SrCaCoO₄ in #2 by r2SCAN+U → density-of-states mass of conduction electrons 29 m₀, effective density of states for electrons at room temperature 3.9e+21 cm^-3, energy offset of the next same-spin conduction band 0.00 eV, hole effective mass mh* 14 m₀, density of states effective mass of holes 13 m₀, valence band effective density of states Nv at room temperature 1.2e+21 cm^-3